| Formula | Symmetry | System | Method | Remark | Result | measured |
|---|---|---|---|---|---|---|
| pyrite-type stannic oxide | - | substitutional Sb on the Sn site | r2SCAN with HSE06 band edges | - | transition level above valence band (+1/0) 2.56 eV; transition level below conduction band (+1/0) 0.01 eV | SnO2 (P42/mnm): defect level below the conduction band 35 meV (for Sb, donor); SnO2 (rutile, P42/mnm): defect level below the conduction band 0.034 eV (for Sb, donor, donor density 9.2e15 cm-3) |
| Rb2TbScTe4 | P2/m | Te vacancy, site 2n at 0.28 0.5 0.31 | DD-RSH-CAM | further charges may be stable; 4f levels left out | transition level above valence band (+2/+1) 1.38 eV; transition level below conduction band (+2/+1) 0.73 eV | - |